First-principles data

monoclinic CsLiZrBr4Cl2 (space group C2) by r2SCAN (remark: doubtful) => hole mass (harmonic mean over directions) 7.074 m_e
tetragonal Zn2SbBr (space group I-42d) by PBEsol (remark: doubtful) => hole mass (harmonic mean over directions) 0.677 m_e
NaGaIn2Br6 (space group R-3) by r2SCAN => hole mass (harmonic mean over directions) 1.942 m_e
monoclinic AgAsO2 (space group P2_1/m) by EV93 => hole mass (harmonic mean over directions) 1.962 m_e
trigonal Zr2TiS3Se3 (space group P3m1) by rVV10 (remark: doubtful: the gap is so narrow that the bands may be inverted) => hole mass (harmonic mean over directions) 0.187 m_e
Ba4H4At3Cl (space group I4mm) by r2SCAN => hole mass (harmonic mean over directions) 0.731 m_e, highest zone-centre vibration of the computed cell 919.2 cm⁻¹, energy of mixing from BaHAt and BaHCl in the P4/nmm structure 24.14 meV/atom
rhombohedral Pb3Ge2SeTe4 (space group R3m) by PBEsol => hole mass (harmonic mean over directions) 0.082 m_e
monoclinic Li2PbGeTe3Se (space group Cm) by r2SCAN => hole mass (harmonic mean over directions) 0.543 m_e, highest zone-centre vibration of the computed cell 310.8 cm⁻¹